Sr₂SbAs₅ (space group Cm)
functional: r2SCAN+D3(BJ)
mixing enthalpy with respect to C2/m SrSb₃ and C2/m SrAs₃: 5.441 meV per atom